Computed values

Within rev-vdW-DF2, an ordered monolayer of the phosphonic acid C7H9O3P (R-PO(OH)2 → RPO3H* + ½ H2, R = benzyl) on bare Mo(110) (4.77 molecules per nm², 2 per cell) is found to have a mean molecule–substrate bond count of 2.5 per molecule and a mean molecule–substrate oxygen–molybdenum bond distance of 2.23 angstrom.
An ordered monolayer of the carboxylic acid C13H10O2 (R-COOH → RCOO* + ½ H2, R = biphenyl-4-yl) on bare Au(111) surface (Γ = 3.43 molecules nm⁻², 1/cell) was studied in rev-vdW-DF2 (remark: without the herringbone reconstruction), where its mean molecule–substrate bond count equals 2 per molecule and its mean molecule–substrate oxygen–gold bond distance equals 2.25 angstrom.
An ordered monolayer of the phosphonic acid C12H11O3P (R-PO(OH)2 → RPO3H* + ½ H2, R = biphenyl-4-yl) on bare Co(0001) surface (Γ = 3.81 molecules nm⁻², 2/cell) was studied in rev-vdW-DF2, where its mean molecule–substrate bond count equals 2.5 per molecule and its mean molecule–substrate oxygen–cobalt bond distance equals 2.09 angstrom.
Within rev-vdW-DF2, an ordered monolayer of the thiol C12H10S (R-SH → RS* + H*, R = biphenyl-4-yl, H* on a surface anion) on pristine (10-10) face of AlN (Γ = 3.24 molecules nm⁻², 1/cell) is found to have a mean molecule–substrate bond count of 2 per molecule and a mean molecule–substrate sulfur–aluminum bond distance of 2.48 angstrom.
An ordered monolayer of the sulfonic acid C6H6O3S (R-SO3H → RSO3* + ½ H2, R = phenyl) on bare Ni(111) surface (Γ = 3.21 molecules nm⁻², 1/cell) was studied in rev-vdW-DF2, where its mean molecule–substrate bond count equals 2 per molecule and its mean molecule–substrate oxygen–nickel bond distance equals 1.96 angstrom.
Within rev-vdW-DF2, an ordered monolayer of the carboxylic acid C13H10O2 (R-COOH → RCOO* + H*, R = biphenyl-4-yl, H* on a surface anion) on uncovered (110) surface of TiO2 with the rutile structure (Γ = 2.61 molecules nm⁻², 1/cell) (remark: sensitive to the slab's thickness) is found to have a mean molecule–substrate bond count of 2 per molecule and a mean molecule–substrate oxygen–titanium bond distance of 2.08 angstrom.
An ordered monolayer of the carboxylic acid C8H8O2 (R-COOH → RCOO* + ½ H2, R = benzyl) on bare Pt(111) surface (Γ = 4.28 molecules nm⁻², 2/cell) was studied in rev-vdW-DF2, where its mean molecule–substrate bond count equals 2 per molecule and its mean molecule–substrate oxygen–platinum bond distance equals 2.11 angstrom.
An ordered monolayer of the thiol C6HF5S (R-SH → RS* + H*, R = pentafluorophenyl, H* on a surface anion) on uncovered (110) surface of SnO2 with the rutile structure (Γ = 1.86 molecules nm⁻², 2/cell) was studied in rev-vdW-DF2 (remark: sensitive to the slab's thickness), where its mean molecule–substrate bond count equals 1 per molecule and its mean molecule–substrate sulfur–tin bond distance equals 2.54 angstrom.
Within rev-vdW-DF2, an ordered monolayer of the phosphonic acid C12H11O3P (R-PO(OH)2 → RPO3H* + ½ H2, R = biphenyl-4-yl) on bare Ru(0001) (3.97 molecules per nm², 2 per cell) is found to have a mean molecule–substrate bond count of 2.5 per molecule.